* cubic GaAs, Li substitutional on Ga: DD-RSH-CAM distance from the Li atom to its nearest neighbour, As (charge -1) 2.38 Å, displacement of the Li atom from the lattice site (charge -1) 0.15 Å, distance from the Li atom to its nearest neighbour, As (charge -2) 2.36 Å, displacement of the Li atom from the lattice site (charge -2) 0.13 Å
* amorphous Ta2O5 with 4.7 OH/nm², reaction [C2H5O]* + HfCl4 → Cl* + [C2H5O]HfCl3 at a full inhibitor layer of ethanol (bound by EtOH + OH* → C2H5O* + H2O; 4.7 per nm²), at a gas pressure of 10 Pa, in a 1.27 nm² simulation cell: transition-state theory on r²SCAN+rVV10 (remark: not checked against measurements; from a constrained structure, not a true saddle; in the adsorbed product the ligand only bridges to the surface; one patch of a glass that a learned potential made; the products lie above the transition state; the slab has a lower form; the top may be a constrained point on the way into the layer; with estimated vibrations) log10 of the net rate per site in s⁻¹, ignoring competing reactions (150 °C) 1.9, log10 of the net rate per site in s⁻¹, ignoring competing reactions (250 °C) 1.4, log10 of the net rate per site in s⁻¹, ignoring competing reactions (350 °C) 1.1
* formation of the CuBr⁺/Br⁻ ion pair in electron collisions with free CuBr2 molecules: CCSD(T)//ωB97X-D3(BJ) (remark: not checked against measurements) thermochemical threshold energy at 0 K 8.28 eV
* formation of the GaCl2(CO)⁺/Cl⁻ ion pair in electron collisions with free GaCl3(CO) molecules: PBE0-D3(BJ)//ωB97X-D3(BJ) (remark: not checked against measurements) thermochemical threshold energy at 0 K 8.18 eV
* hydrogen-free silicon oxycarbide glass with 9 atomic percent carbon (simulated as Si42C10O64), one triplet O2 molecule, lowest-energy site in one cell, centered 3.08 Å from the nearest atom of the pristine glass, shortest O–O contact 3.04 Å: r²SCAN on r²SCAN+rVV10 geometries (remark: not checked against measurements; the glass is a bond-switching model; the search can miss sites where the gas takes an electron or reacts) solution energy (from the free gas, negative if bound) -0.09 eV
* γ-InSe, interstitial N atom, using elemental reference phases for the atomic chemical potentials: r²SCAN+rVV10 with HSE06 band edges (remark: a lower state may be missing; not checked against measurements) formation energy with Fermi level in mid gap 2.24 eV, most stable charge with Fermi level in mid gap -1 e
* amorphous mixed oxide of indium, gallium and zinc in the atomic proportions 2:2:1, H atom (neighbours In at 1.72 Å (which has 5 O); nearest O at 2.38 and 2.66 Å) at interstitial H (charge -1; as H on metal; nearest metals In at 1.7 Å, Ga at 2.5 Å, Ga at 2.6 Å, Ga at 3.3 Å and Ga at 3.3 Å): HSE06 on r²SCAN geometries (remark: such values missed their lab check, which had only other elements; a learned potential made the glass; the structure isn't a minimum in HSE06; usually not the lowest form at this charge) quadrupole coupling C_Q of ²H 0.057 MHz, field-gradient asymmetry η 0.25
* NiAl [Pm-3m], F trapped at a vacancy of Al, F next to 2 Al, one Ni atom moved from its own site to a site of Al: r2SCAN (remark: rough, from a coarse k-mesh) relaxation volume -0.6 Å³
* amorphous mixed oxide of indium, gallium and zinc in the atomic proportions 2:1:2, O atom (bonded to 1 In, 2 Ga and 1 Zn; to 1 In and 2 Ga without the defect; 2.07 Å from the defect) at interstitial H (charge -1; as a hydroxyl; nearest metals Zn at 2.3 Å, In at 2.5 Å, Zn at 2.5 Å, In at 2.6 Å and Ga at 2.7 Å): LAK on r²SCAN geometries (remark: such values missed their lab check; a learned potential made the glass; it may ionize in a larger cell; metals trap two of the electrons, and in HSE06 such forms are almost never as stable as charge +1; includes a lasting rearrangement of the glass) quadrupole coupling C_Q of ¹⁷O 3.90 MHz
* surface reaction CH3CH2CH2(ads) → CH3CH2CH(ads) + H(ads) on ScSi(010) with mixed Sc/Si termination (c < a < b): rev-vdW-DF2 (remark: this method missed its lab check; the program warned about an electronic state) activation barrier from the adsorbed reactant 1.67 eV
* cubic zinc-blende GaN with 25% of the cations substituted by Ca and 25% by Si, 0 GPa, Ga24Ca12Si12N48 quasirandom supercell, single configuration: LDA (remark: the same calculation in HSE06 missed its lab check) calculated band gap (counting any defect levels) 1.26 eV
* dissociation of adsorbed CH3C(CH2)CH3 into adsorbed CH3C(CH)CH3 and H on W(110): harmonic transition-state theory on r²SCAN+rVV10//rev-vdW-DF2 (remark: the same calculation in rev-vdW-DF2 missed its lab check on barriers) log10 of the forward rate constant in s⁻¹ (200 °C) 9.6, log10 of the forward rate constant in s⁻¹ (300 °C) 10.3, log10 of the forward rate constant in s⁻¹ (400 °C) 10.8, log10 of the backward rate constant in s⁻¹ (300 °C, per site at unit coverages) 4.2, log10 of the reaction probability per collision from the gas (300 °C) 0.0
* Si2=N• dangling bond near the Si2N2O/Si(001) interface, in the amorphous Si2N2O, 4.6 Å away from interface 1: HSE06 (remark: one site in one model; this method missed its lab check) isotropic N-14 hyperfine coupling of the atom with the most spin (charge state 0) 28.3 MHz
* interstitial H near the interface of SiO2 on Si0.5Ge0.5(001) strained to Si, depth of 5.6 Å in amorphous SiO2 from interface 1, 1 O neighbor(s) in charge state +1, 1 Si neighbor(s) in charge state -1: HSE06 (remark: one site in one model; one charge is only metastable; this method missed its lab check) transition level above valence band of Si0.5Ge0.5 (+1/0) 1.11 eV, transition level below conduction band of Si0.5Ge0.5 (+1/0) -0.37 eV, transition level above valence band of amorphous SiO2 (+1/0) 5.43 eV, transition level below conduction band of amorphous SiO2 (+1/0) 2.04 eV
* hexagonal GaN, complex formed by a Sc substitutional on Ga and an interstitial H atom, charge +1, Cs symmetry, local vibrational mode: the 2nd highest of 5, a bend or wag of H across its bond to N: HSE06 at r²SCAN's lattice harmonic wavenumber 1008 cm-1
* Si2H6 adsorbed on bare θ-TaN(0001), ending in Ta, coverage 1.12 per nm², reacted: split into 2 × SiH3 (on Ta), 1 Si-Si bond opened: vdW-DF2 (remark: the same calculation in r2SCAN+rVV10 missed its lab check; the surface is metastable, as it has a lower form; other products may be lower) reactive adsorption energy from the gas (negative if exothermic) -3.70 eV
* amorphous mixed oxide of indium, gallium and zinc in the atomic proportions 3:1:2, O atom (bonded to 2 In and 1 Ga; 2.95 Å from the defect) at an O vacancy holding one H (charge -1; as H on metal; the missing O was bonded to 4 In; nearest metals In at 1.9 Å, In at 2.0 Å, In at 2.3 Å, In at 2.3 Å and Ga at 3.5 Å): r2SCAN (remark: such values missed their lab check; a learned potential made the glass; metals trap two of the electrons, and in HSE06 such forms are almost never as stable as charge +1) quadrupole coupling C_Q of ¹⁷O 4.86 MHz, field-gradient asymmetry η 0.48
* substitutional Pt at a lattice site 4.0 Å below the ferromagnetic Co(0001) surface: rev-vdW-DF2 height of Pt above the clean surface's top atoms -3.92 Å, displacement of Pt from the lattice site 0.05 Å, distance from Pt to the nearest Co 2.52 Å, Bader charge of Pt -0.69 e, change in the slab's magnetic moment -0.9 μB, largest displacement of a host atom 0.10 Å
* gaseous Mo(O)H⁻, quintet, anion of: hydridooxomolybdenum: ωB97X-D3(BJ) (remark: a ground state's spin is unsure) Hirshfeld charge on the Mo atom -0.19 e, Hirshfeld charge on the O atom -0.55 e, Hirshfeld charge on the H atom -0.27 e, Hirshfeld spin population on the Mo atom 3.85, Hirshfeld spin population on the O atom 0.09, Hirshfeld spin population on the H atom 0.05
* B4 ZnO, Mo substitutional on Zn, charge state +4: r2SCAN (remark: rough, as a distortion around the defect is nearly unstable) on-site force constant of Mo (softest direction) 48.6 eV/Å², on-site force constant of Mo (intermediate direction) 54.3 eV/Å², on-site force constant of Mo (stiffest direction) 54.3 eV/Å²
* α-cristobalite SiO2(101) with 4.9 single silanols per nm², Si atom (in C4H12NOSi; bonded to H, O and N, and to O of the surface) of the adsorbed product of the step O-SiH2(NEt2)* + N2O → O-SiH(NEt2)(OH)* + N2 (earlier: SiH2(NEt2)2 binds at O-H and loses NEt2 as HNEt2), coverage 0.61 per nm²: HSE06 ΔSCF on r²SCAN+rVV10 geometries (remark: its lab check passed, but had no case like this; the product may have lower forms) core-level Si 2p3/2 binding energy (from the vacuum level of the adsorbate-free surface, calibrated to one measured line) 107.61 eV, core-level Si 2p3/2 binding-energy shift (relative to the substrate's own line) -1.08 eV
* isolated system of one neutral neon atom and one neutral silver atom, lowest state found, impact parameter b = 0, vs. Ecm: scalar-relativistic ωB97M-V (remark: not checked against measurements) distance of closest approach (at 1000 eV) 0.4886 Å, distance of closest approach (at 3000 eV) 0.3204 Å
* wurtzite-phase Al0.67Sc0.33N (0001) layer between two grounded Ti-terminated TiB2 (0001) contacts, abrupt-interface single-domain slab with 8 cation planes, minority cations forming ordered zigzag chains, film lattice imposed in plane on AlB2-type TiB2: LDA on r²SCAN+rVV10 geometries (remark: the same calculation in HSE06 missed its lab check; the electrode is strained by up to 6.8%; sensitive to spin) electron barrier (interface that the polarization points away from) 0.40 eV, electron barrier (interface that the polarization points toward) 1.38 eV, hole barrier (interface that the polarization points away from) 2.49 eV, hole barrier (interface that the polarization points toward) 1.51 eV
* polar o-Hf0.5Zr0.5O2 with 12.5% of the cations replaced by La and 3.12% of the O sites left vacant as compensation, one Hf14Zr14La4O62 quasi-random supercell as a single-domain (001) film, equibiaxial strain of 0%, Voigt axes set with 1 on the long axis and 3 on the polarization vector counted from the fluorite structure: r²SCAN+rVV10 (remark: not checked against measurements) piezoelectric constant d33,f of a clamped film (along its normal) -1.60 pm/V